Computed values

RuCo3 (R-3m) | LAK | DOS within ~0.2 eV of EF 0.685 states/eV per atom | avg. Fermi velocity vF 4.487 10⁵ m/s | DOS spin polarization near EF -26.48 % | largest atomic spin magnetic moment 1.989 μB
Ca2CoVO6 (No. 123) | GGA-PBEsol | DOS within ~0.2 eV of EF 0.430 states/eV per atom | DOS spin polarization near EF -64.19 %
Pb3Ge2Si (No. 156) | PBE+D3(BJ) | DOS within ~0.2 eV of EF 0.152 states/eV per atom
Ti2SiSn (No. 47) | r2SCAN meta-GGA | DOS within ~0.2 eV of EF 0.588 states/eV per atom
cubic europium titanate, uniaxial strain ∥ [110]: +2%, transverse dimensions constant | GGA-PBE (remark: doubtful) | DOS within ~0.2 eV of EF 0.799 states/eV per atom | DOS spin polarization near EF 73.78 %
NbWCN (Pmm2) | rev-vdW-DF2 | DOS within ~0.2 eV of EF 0.114 states/eV per atom
LiAg2Al (No. 123), +1.5% (001) biaxial strain | r2SCAN meta-GGA | DOS within ~0.2 eV of EF 0.238 states/eV per atom | avg. Fermi velocity vF 12.76 10⁵ m/s | average in-plane normal stress (+ tensile, − compressive) 2.080 GPa
PdAu2InSn (P3m1), on the lattice of CoAu2InSn | GGA-PBEsol | DOS within ~0.2 eV of EF 0.329 states/eV per atom
NbW2Mo2 (Fmmm), -1% biaxial strain in the (100) plane | GGA-PBE | DOS within ~0.2 eV of EF 0.489 states/eV per atom
Sr2TiNbO6 (P4/mmm), on the lattice of Sr2HfNbO6 | r2SCAN meta-GGA | DOS within ~0.2 eV of EF 0.233 states/eV per atom
TiWVC2 (No. 160), +3.6% (0001) biaxial strain, out-of-plane dimension fixed | GGA-PBEsol | DOS within ~0.2 eV of EF 0.433 states/eV per atom | ΔE vs. the undeformed cell 48.01 meV atom⁻¹ | average in-plane normal stress (+ tensile, − compressive) 18.13 GPa
CaSnNP (No. 160) | GGA-PBEsol | DOS within ~0.2 eV of EF 0.114 states/eV per atom
RuNiSi4 (No. 166), under 1.5 GPa | WC | DOS within ~0.2 eV of EF 0.345 states/eV per atom
NbV2O6 (No. 164), with the lattice vectors of NbZr2O6 | r2SCAN+D3(BJ)-ATM (remark: doubtful: the average over energy may be far from the value at the Fermi level itself, and can even change the other way) | DOS within ~0.2 eV of EF 0.586 states/eV per atom
CdSnSeTe (P4/mmm) | GGA-PBEsol | DOS within ~0.2 eV of EF 0.234 states/eV per atom | avg. Fermi velocity vF 6.393 10⁵ m/s
ThCr2Si2-type BaCo2As2 | GGA-PBE | DOS within ~0.2 eV of EF 0.734 states/eV per atom | DOS spin polarization near EF 29.26 % | largest atomic spin magnetic moment 0.488 μB
L12 VPd3 | SCAN | DOS within ~0.2 eV of EF 1.161 states/eV per atom | avg. Fermi velocity vF 2.456 10⁵ m/s | DOS spin polarization near EF 82.61 % | largest atomic spin magnetic moment 1.618 μB
NbMoAs2 (No. 25), +3% (010) biaxial strain, out-of-plane dimension fixed | GGA-PBEsol | DOS within ~0.2 eV of EF 0.470 states/eV per atom | avg. Fermi velocity vF 3.481 10⁵ m/s | ΔE vs. the undeformed cell 31.12 meV atom⁻¹ | average in-plane normal stress (+ tensile, − compressive) 9.655 GPa
TiNbO4 (No. 44) | LAK | DOS within ~0.2 eV of EF 0.489 states/eV per atom | DOS spin polarization near EF 93.24 % | largest atomic spin magnetic moment 0.505 μB
face-centered cubic palladium | r2SCAN meta-GGA | DOS within ~0.2 eV of EF 2.062 states/eV per atom | avg. Fermi velocity vF 2.925 10⁵ m/s | isotropic shear modulus μ (Hill approximation) 42.19 GPa | Young's modulus E in the Hill approximation 117.7 GPa | energy with respect to the hexagonal close-packed structure -39.87 meV atom⁻¹ | Poisson's ratio (Voigt–Reuss–Hill average) 0.395 [experiment: shear modulus 43 GPa (polycrystal, 298 K, coarse-grained, ultrasonic), Young's modulus 121 GPa (fcc, 293 K, dynamic), Poisson's ratio 0.394 (fcc)]
CoPt2NiSi4 (No. 6), under 3 GPa | r2SCAN meta-GGA | DOS within ~0.2 eV of EF 0.271 states/eV per atom
Nb2CAs MAX phase (P63/mmc), +1.5% biaxial strain in the (0001) plane | LDA (VWN) | DOS within ~0.2 eV of EF 0.336 states/eV per atom
ThCr2Si2-type BaRu2As2 (No. 139) | optB88-vdW | DOS within ~0.2 eV of EF 0.376 states/eV per atom
Ge2SSe3 (No. 156) | r2SCAN+rVV10 | DOS within ~0.2 eV of EF 0.138 states/eV per atom
GeSi2C2Sn (No. 8) | GGA-PBEsol | DOS within ~0.2 eV of EF 0.114 states/eV per atom
MnFeGaAs (No. 4), +2.25% (010) biaxial strain | GGA-PBE | DOS within ~0.2 eV of EF 0.638 states/eV per atom | DOS spin polarization near EF -56.37 % | largest atomic spin magnetic moment 1.961 μB
HfVRe (Imma) | DFT-LDA | DOS within ~0.2 eV of EF 0.524 states/eV per atom
Fe4CoPt3 (No. 139), +2.4% (001) biaxial strain, out-of-plane dimension fixed | GGA-PBE | DOS within ~0.2 eV of EF 0.935 states/eV per atom | DOS spin polarization near EF -62.89 % | largest atomic spin magnetic moment 2.929 μB | average in-plane normal stress (+ tensile, − compressive) 8.686 GPa
CoFe (Cmmm), +2.25% uniaxial strain along [001] | rSCAN | DOS within ~0.2 eV of EF 0.513 states/eV per atom | avg. Fermi velocity vF 5.528 10⁵ m/s | DOS spin polarization near EF -48.80 % | largest atomic spin magnetic moment 2.783 μB [experiment: unstrained Fe0.5Co0.5 (B2, Pm-3m): ordered moment 3 μB (for Fe, ordered alloy, approximate value, polarised neutron diffraction)]
Sn (Imma), -3% biaxial strain in the (001) plane | GGA-PBE | DOS within ~0.2 eV of EF 0.461 states/eV per atom | avg. Fermi velocity vF 12.56 10⁵ m/s | average in-plane normal stress (+ tensile, − compressive) -3.632 GPa
orthorhombic nickel germanide | GGA-PBE | DOS within ~0.2 eV of EF 0.277 states/eV per atom
PtCoB2 (Pmn21) | WC | DOS within ~0.2 eV of EF 0.406 states/eV per atom